Task: estimate the HSE06@PBE result for In_Al in AlN (sublattice concentration 1/18).
Answer: computed widest gap in the density of states around EF 5.044 eV and computed ε(lowest unoccupied) − ε(highest occupied) 5.044 eV
Measurements on undoped AlN (P63mc) find a band gap of 6.1 eV.

Q: What does PBEsol give for Pt3PdGeSi3 (Pm)?
A: The bulk modulus B is 181 GPa.

Task: estimate the PBE result for a (110)-oriented RhPd surface (P4/mmm) (film thickness 11.5 Å).
Answer: density of states within about 0.2 eV of the Fermi energy 1.873 states/eV per atom

Q: What does PBEsol give for Sc2AlInN4 (Pmm2)?
A: The Al–neighbour distance averaged over the 6 closest atoms is 2.170 Å.

Task: estimate the PBEsol result for CdHgZn3S5 (R3m).
Answer: unit cell dimension a 3.909 Å, unit cell dimension c 48.60 Å, density 5.187 g/cm^3, mean nearest-neighbour distance 2.358 Å and shortest interatomic distance d_min 2.304 Å

Q: What does PBEsol give for neutral V_Sb in Al3As2Sb (Imm2) (supercell of 30 atoms)?
A: The avg. 1NN radial relaxation around the defect (+ outward, − inward) is -0.286 Å and the greatest distance moved by any host atom is 0.671 Å.

Task: estimate the PBEsol result for a (11-20)-oriented In3Ga2P3As2 surface (R3m) (film thickness 6.1 Å).
Answer: E_vac − E_VBM 5.14 eV

Task: estimate the PBEsol result for a neutral S-on-Se antisite in Mn2SSe (R-3m) (28-atom cell).
Answer: total spin moment ms of the cell 0.000 Bohr magnetons and max. atomic spin moment ms 4.050 Bohr magnetons